formula	space group	method	remark	result
orthorhombic sodium lithium selenide (Na$_5$LiSe$_6$)	Amm2	PET-OMat-S (machine-learned potential)	doubtful	frequency of the lowest Γ-point optical mode (negative values denote imaginary frequencies) -41.27 cm⁻¹
rhombohedral ScTaPd$_2$Pb$_2$ intermetallic	R3m	BLYP	-	theoretical E$_g$ 0.42 eV
tetragonal strontium palladium bismuth phosphide (SrPd$_2$BiP)	I4mm	PET-OMat-S (machine-learned potential)	-	formation energy from the elements -0.64 eV atom⁻¹
Zn2SSe	P3m1	PBEsol+D3	-	formation energy from the elements -0.66 eV atom⁻¹